Computed values

r2SCAN meta-GGA run on Fe13Si2 (space group P-1), (032) slab finished: surface energy = 2.4 J/m2
r2SCAN+rVV10 run on TaNb2Te5 (space group C2/m) finished: formation energy = -0.5 eV/atom
r2SCAN meta-GGA run on IrAg (space group P-3m1) finished: magnetic moment = 0.0 μB/atom
G0W0 with the Bethe-Salpeter equation (from r2SCAN) run on MgB4O7 (space group Cmcm) (remark: estimated for the indirect exciton, with the direct one at 9.71 eV) finished: calculated optical gap by G0W0 and the Bethe-Salpeter equation = 9.58 eV
r2SCAN+rVV10 run on Bi2SbSe5 (space group C2/m) finished: density = 6.69 g/cm³, energy above competing phases = 34 meV/atom, cohesive energy = 3.01 eV/atom
a learned potential, harmonic, on a structure that the potential relaxed and DFT didn't run on YCuTeS (space group P3m1), element: Cu finished: lowest optical phonon at Γ (negative if imaginary) by a learned potential = 83 cm⁻¹, highest phonon at Γ without the LO shift by a learned potential = 303 cm⁻¹, lowest phonon among the waves that double the cell (negative if imaginary) by a learned potential = 30 cm⁻¹, most imaginary phonon (negative, or 0 if there is none) by a learned potential = 0 cm⁻¹, top of the phonon spectrum by a learned potential = 329 cm⁻¹, mean phonon frequency by a learned potential = 151 cm⁻¹
r2SCAN meta-GGA run on LiCuMn3Se4 (space group P-42m) finished: formation energy = -0.8 eV/atom
r2SCAN+U run on NaCr2Tc4O5F13 (space group C2) finished: density = 4.31 g/cm³, energy above competing phases = 61 meV/atom
r2SCAN meta-GGA run on Ga2SiO5 (space group Cc), no spin finished: density = 4.94 g/cm³, cohesive energy = 5.44 eV/atom
r2SCAN meta-GGA run on Mn4Zn3Ga2 (space group I4/mmm) finished: density = 7.03 g/cm³, cohesive energy = 2.62 eV/atom, states at Fermi level = 0.638 per eV per atom
r2SCAN meta-GGA run on MnCoSi2 (space group P2_1), (010) slab finished: surface energy = 1.9 J/m2
HSE06 hybrid DFT run on KAgMnTe2 (space group P4/nmm) finished: calculated band gap = 0.0 eV